Computed values

## gaseous TeCl(NiPr2)⁺, doublet, cation of: chloro(diisopropylamido)tellurium
ωB97X-D3(BJ) results
remark: the ion is at best metastable
Te partial atomic charge (Hirshfeld): 0.58 e
Cl partial atomic charge (Hirshfeld): -0.01 e
q_Hirsh(NiPr₂): 0.43 e
Hirshfeld spin on Te: 0.43
Hirshfeld spin on Cl: 0.05
stockholder spin population of the NiPr2 ligand: 0.53

## gaseous TeH(NHtBu), name: (tert-butylamido)hydridotellurium
ωB97X-D3(BJ) results
Te partial atomic charge (Hirshfeld): 0.11 e
Hirshfeld charge on the terminal H atom bonded to the central Te: -0.02 e
Hirshfeld population charge on the tert-butylamido ligand: -0.09 e